First-principles data

With optB88-vdW//rev-vdW-DF2, we obtain for the dissociation of adsorbed MoO2Br2 into adsorbed MoOBr2 and O on C2H5-precovered Mo(110) (3.6 C2H5 per nm²) (1.12 nm² cell) (remark: the same calculation in rev-vdW-DF2 missed its lab check on clean surfaces' barriers; the layer rearranges into a higher form than its reference, and a lower one may exist) an activation energy from the adsorbed reactant of 0.11 eV.

Calculations on the reaction NiCl2* → NiCl* + Cl* on Ni/Si-terminated NiSi(111) precovered with 7.8 Ni per nm² (1.16 nm² cell) with RPBE//rev-vdW-DF2 (remark: it may split as it lands; the barrier may be too high, as the path starts above the reactants' lowest state; the saddle has no imaginary mode on a rigid slab) yield an activation energy from the adsorbed reactant of 0.25 eV.

Calculations on the AlH2* → AlH* + H* step on a θ-CuAl2(101) slab with mixed Al/Cu termination with rev-vdW-DF2 (remark: this method missed its lab check) yield an activation energy from the adsorbed reactant of 0.32 eV.

With r²SCAN+rVV10//rev-vdW-DF2, we obtain for the reaction SiH3N(CH3)2* → N(CH3)2* + SiH3* on Si-terminated PtSi(011) (axes b < a < c) precovered with 15.8 Si per nm² (1.58 nm² cell) (remark: the same calculation in rev-vdW-DF2 missed its lab check on clean surfaces' barriers; the surface itself rearranges; the search may have missed a lower arrangement of the layer; DFT didn't follow the whole path) an activation energy from the adsorbed reactant of 0.24 eV, an E_TS relative to the gas-phase reactant of -0.92 eV and a transition-state destabilisation relative to the clean surface, both energies referenced to the gas (positive = less stable) of 0.21 eV.

With optB88-vdW//rev-vdW-DF2, we obtain for the surface reaction Al(C2H5)Br* → Al(C2H5)* + Br* on aluminum-terminated D023-ZrAl3(110) (remark: the same calculation in rev-vdW-DF2 missed its lab check) an activation energy from the adsorbed reactant of 0.08 eV.

Calculations on iodine transfer to the surface (TaI5* → TaI4* + I*) on Si-terminated TaSi2(10-12) with an initial Si adatom density of 11.8 nm⁻² (1.53 nm² cell) with RPBE//rev-vdW-DF2 (remark: an adsorbed state may be short-lived; the saddle has no imaginary mode on a rigid slab; the top lies below the separated reactants or products) yield an activation energy from the adsorbed reactant of -0.07 eV.

Calculations on the dissociation of adsorbed MoOI2 into adsorbed MoI2 and O on Mo/Si-terminated tetragonal MoSi2(110) with RPBE//rev-vdW-DF2 yield an activation energy from the adsorbed reactant of 0.93 eV.

With rev-vdW-DF2, we obtain for TaCl* → Ta* + Cl* on Al3Ta(110), Al termination, I precoverage 2.9 nm⁻² (1.4 nm² cell) (remark: this method missed its lab check on clean surfaces' barriers; an adsorbed state may be short-lived) an activation energy from the adsorbed reactant of 0.43 eV and a reverse E_a relative to isolated adsorbed products of 0.29 eV.

Calculations on the reaction Ti(CH3)2(Cp)* → Ti(CH3)2* + (Cp)* on Si/Ti-terminated C54-TiSi2(131) (axes a < b < c) with RPBE//rev-vdW-DF2 (remark: a much lower path may exist; DFT didn't follow the whole path) yield an activation energy from the adsorbed reactant of 1.68 eV.

With optB88-vdW//rev-vdW-DF2, we obtain for the reaction Ni(CH2CHCH2)2* → Ni(CH2CHCH2)* + CH2CHCH2* on Al-terminated NiAl(100) (remark: the same calculation in rev-vdW-DF2 missed its lab check; the top lies below the separated reactants or products) an activation energy from the adsorbed reactant of -0.01 eV and an E_TS relative to the gas-phase reactant of -3.75 eV.

Calculations on the reaction CH3* → CH2* + H* on Ru(10-15) precovered with 7.4 CH3 per nm² (1.35 nm² cell) with optB88-vdW//rev-vdW-DF2 (remark: the same calculation in rev-vdW-DF2 missed its lab check on clean surfaces' barriers) yield an activation energy from the adsorbed reactant of 0.47 eV, a reverse E_a relative to isolated adsorbed products of 0.59 eV and a transition-state destabilisation relative to the clean surface, both energies referenced to the gas (positive = less stable) of 0.75 eV.

Calculations on the reaction Ru(C6H6)(chd)* → Ru(cyclo[CCHCHCHCHCH])(chd)* + H* on Al-terminated RuAl(100) precovered with 4.3 C2H5 per nm² (1.61 nm² cell, chd: 1,3-cyclohexadiene) with rev-vdW-DF2 (remark: this method missed its lab check on clean surfaces' barriers; the barrier may be too high, as the path starts above the reactants' lowest state; the barrier may be too low, as DFT didn't follow the whole path) yield an activation energy from the adsorbed reactant of 1.58 eV, an E_TS relative to the gas-phase reactant of 1.06 eV and a transition-state destabilisation relative to the clean surface, both energies referenced to the gas (positive = less stable) of 1.03 eV.